First-principles data

PBEsol+D3 predicts that Cs2GeP2 (Ibam, #72) ((100) in-plane biaxial strain of -3.6%, no out-of-plane cell relaxation) has an E_strain of 18.63 meV per atom and an average in-plane stress (tensile positive) of -2.811 GPa. MACE-MPA-0 (machine-learned potential) predicts that VIrCo (P63/mmc, #194) (under biaxial strain of +0.75% in the (0001) plane) has an E_strain of 2.313 meV per atom and an average in-plane stress (tensile positive) of 3.878 GPa. DFT (PBEsol) predicts that disilicon dinitride oxide (Cmc21, #36) ((100) in-plane biaxial strain of +1.6%, no out-of-plane cell relaxation) has an E_strain of 5.978 meV per atom and an average in-plane stress (tensile positive) of 5.028 GPa. DFT-LDA gives RbScTe2 (R-3m, #166) (uniaxial strain ε = -1% along [1-100]) an E_strain of 0.489 meV per atom and a uniaxial normal stress (compression negative) of -0.472 GPa. N12 gives AgCuHgGeSe4 (I-4, #82) (under biaxial strain of +1% in the (100) plane) an E_strain of 0.710 meV per atom and an average in-plane stress (tensile positive) of 0.542 GPa. TPSS gives rhombohedral BaTiO3 (R3m) (+1.6% biaxial strain in the (11-20) plane, other dimensions held) an E_strain of 4.957 meV per atom and an average in-plane stress (tensile positive) of 4.479 GPa. r2SCAN+D4 gives calcium dioxide (C2/c, #15) (uniaxial strain ε = +1% along [010]) an E_strain of 0.514 meV per atom and a uniaxial normal stress (compression negative) of 1.350 GPa. WC predicts that wurtzite MgTe (P63mc) (-0.75% biaxial strain in the (0001) plane) has an E_strain of 0.793 meV per atom and an average in-plane stress (tensile positive) of -0.442 GPa. HISS gives BaGa (R-3m, #166) (uniaxial strain ε = -1.5% along [11-20]) an E_strain of 1.345 meV per atom and a uniaxial normal stress (compression negative) of -0.802 GPa. DFT-LDA gives Al4PAs2Sb (R3m, #160) (uniaxial strain ε = +3% along [0001]) an E_strain of 8.213 meV per atom and a uniaxial normal stress (compression negative) of 3.755 GPa. PET-OMAD-S (machine-learned potential) predicts that PtAg3 (Pm-3m) (+2% biaxial strain in the (111) plane, other dimensions held) has an E_strain of 11.71 meV per atom and an average in-plane stress (tensile positive) of 5.612 GPa. r2SCAN+D3(BJ) gives elemental sulfur (P3221, #154) (uniaxial strain ε = +0.75% along [0001]) an E_strain of 0.571 meV per atom and a uniaxial normal stress (compression negative) of 1.054 GPa. DFT (PBEsol) predicts that Al2BP2As (I-4m2) (-1.6% biaxial strain in the (001) plane) has an E_strain of 4.843 meV per atom and an average in-plane stress (tensile positive) of -2.752 GPa. HSE06 hybrid DFT predicts that rock-salt stannous telluride (uniaxial strain ε = +3% along [110]) has an E_strain of 9.039 meV per atom and a uniaxial normal stress (compression negative) of 1.586 GPa. r2SCAN meta-GGA gives GaAl6P4As3 (R3m, #160) (under biaxial strain of -1% in the (11-20) plane) an E_strain of 2.403 meV per atom and an average in-plane stress (tensile positive) of -1.806 GPa. PET-OMAD-S (machine-learned potential) gives Ta2NbWRu2 (Cmmm) (+3% uniaxial strain along [001], other dimensions held) an E_strain of 14.80 meV per atom and a uniaxial normal stress (compression negative) of 9.786 GPa. DFT (PBEsol) predicts that CdAl4As4S (R3m, #160) (under biaxial strain of +1% in the (10-10) plane) has an E_strain of 1.895 meV per atom and an average in-plane stress (tensile positive) of 1.302 GPa. r2SCAN+D3(BJ) predicts that Al4Se3S3 (Cm) (-1% uniaxial strain along [001]) has an E_strain of 0.725 meV per atom and a uniaxial normal stress (compression negative) of -1.101 GPa. PET-MAD-S 1.6 (machine-learned potential) predicts that Hf2GaBi3 (P-4m2) (-4.5% biaxial strain in the (001) plane) has an E_strain of 52.38 meV per atom and an average in-plane stress (tensile positive) of -8.672 GPa. r2SCAN meta-GGA gives ScAl2N3 (P-6m2, #187) (uniaxial strain ε = +1.5% along [1-100]) an E_strain of 1.305 meV per atom and a uniaxial normal stress (compression negative) of 2.662 GPa. DFT (PBEsol) gives BaScLiSSe2 (Cmcm, #63) (under biaxial strain of +1% in the (100) plane) an E_strain of 1.497 meV per atom and an average in-plane stress (tensile positive) of 1.052 GPa. r2SCAN meta-GGA predicts that Al2B3N5 (R3m, #160) (under biaxial strain of -0.75% in the (0001) plane) has an E_strain of 1.852 meV per atom and an average in-plane stress (tensile positive) of -5.235 GPa. MACE-MPA-0 (machine-learned potential) gives CdSnGeZnO4 (Pm) (+1.5% shear strain between [010] and [001]) an E_strain of 0.178 meV per atom and a σ_shear of 0.233 GPa. PET-OMat-S (machine-learned potential) gives orthorhombic ferrous disulfide (under biaxial strain of +1.5% in the (001) plane) an E_strain of 5.977 meV per atom and an average in-plane stress (tensile positive) of 4.484 GPa. r2SCAN+D3(BJ)-ATM predicts that wurtzite cadmium monosulfide (P63mc, #186) (uniaxial strain ε = -2% along [0001]) has an E_strain of 1.920 meV per atom and a uniaxial normal stress (compression negative) of -1.195 GPa. r2SCAN meta-GGA gives SrRu2O6 (P-31m, #162) (under biaxial strain of -3% in the (0001) plane) an E_strain of 19.20 meV per atom and an average in-plane stress (tensile positive) of -7.277 GPa. DFT (PBEsol) gives ZrTiPt2Si2 (P-4m2, #115) (under biaxial strain of -3% in the (001) plane) an E_strain of 23.04 meV per atom and an average in-plane stress (tensile positive) of -6.947 GPa. PET-MAD-S 1.6+D3(BJ) (machine-learned potential) predicts that KBiO2 (C2/c) (+3% biaxial strain in the (010) plane) has an E_strain of 10.44 meV per atom and an average in-plane stress (tensile positive) of 2.944 GPa. vdW-DF predicts that chalcopyrite CuBS2 (uniaxial strain ε = -0.5% along [110]) has an E_strain of 0.167 meV per atom and a uniaxial normal stress (compression negative) of -0.714 GPa. r2SCAN meta-GGA predicts that RbLiCdO2 (C2/m, #12) (under biaxial strain of +3% in the (001) plane) has an E_strain of 9.365 meV per atom and an average in-plane stress (tensile positive) of 2.981 GPa. GFN1-xTB (tight binding) predicts that Al5As4Sb (I-4, #82) (uniaxial strain ε = -1.6% along [001]) has an E_strain of 0.750 meV per atom and a uniaxial normal stress (compression negative) of -0.654 GPa. SOGGA gives aluminium orthophosphate (P21, #4) (under biaxial strain of -1.2% in the (001) plane) an E_strain of 0.787 meV per atom and an average in-plane stress (tensile positive) of -0.350 GPa.